Simulation summary

crystal & theory & orientation-averaged electron mobility at 300 K [cm²/Vs] & hole mobility μ$_h$ at 300 K (averaged over directions) [cm²/Vs] & expt. \\
\hline
zinc-blende BP & PBEsol on HSE06 bands + spin-orbit coupling & 1398 & 1015 & electron mobility 40 cm²/(V s) (300 K), hole mobility 500 cm²/(V s) (zincblende, 300 K, heavy holes) \\